{"compound": "LiRhSe2", "space_group": "No. 164", "method": "r2SCAN", "lattice constant a [Å]": 3.754, "lattice parameter c [Å]": 5.891}
{"compound": "ordered Ba0.5Sr0.5F", "space_group": "No. 166", "system": "(11-20) surface plane, d_slab = 8.8 Å", "method": "HSE06", "theoretical energy gap [eV]": 0.0}
{"compound": "Nb2Ru", "space_group": "No. 139", "system": "(001) surface plane, d_slab = 4.8 Å", "method": "PBEsol", "work function φ [eV]": 3.7}
{"compound": "V5WRu4", "space_group": "No. 123", "method": "PET-MAD-S 1.6 (machine-learned potential)", "cell volume per atom [Å³/atom]": 14}
{"compound": "Ta4Cr", "system": "(100) slab, t_film ≈ 7 Å, surface ∥ parent {210}_cubic, outermost Ta → Nb", "method": "r2SCAN", "work function φ [eV]": 3.9}
{"compound": "Ni7In3", "space_group": "C2/m", "system": "(100) surface, 19.5 Å film", "method": "r2SCAN+rVV10", "surface energy σ [J/m²]": 1.8}
{"compound": "Hf2MoZn2", "space_group": "No. 65", "system": "Ti-on-Mo substitution, 1-in-7 replacement", "method": "r2SCAN+SOC", "DOS near E_F (about ±0.4 eV) [states/eV per atom]": 0.716}
{"compound": "rutile vanadium dioxide", "space_group": "No. 136", "method": "LDA", "DOS near E_F (about ±0.2 eV) [states/eV per atom]": 0.530, "spin polarization around the Fermi energy [%]": 83.90, "largest local spin magnetic moment μ_spin [μB]": 1.113}
{"compound": "Cs2MnZnF6", "space_group": "No. 225", "system": "In-on-Zn substitution, 1-in-4 replacement", "method": "r2SCAN+rVV10", "largest local spin magnetic moment μ_spin [μB]": 4.464}
{"compound": "TaPdTe2", "space_group": "No. 14", "system": "two-dimensional crystal, 2L", "method": "LDA", "work function φ [eV]": 4.6}
{"compound": "Zn2Pt3Si", "space_group": "No. 166", "method": "PET-OMAD-S (machine-learned potential)", "c44 [GPa]": 37.17, "Voigt-Reuss-Hill Poisson ratio ν_VRH": 0.359, "longitudinal sound velocity v_l (polycrystalline) [km/s]": 4.358, "transverse wave speed c_T in a polycrystalline solid [km/s]": 2.045, "Debye temperature derived from elastic moduli [K]": 276.8}
{"compound": "MgLa7", "space_group": "No. 225", "method": "r2SCAN", "lattice constant a [Å]": 10.38}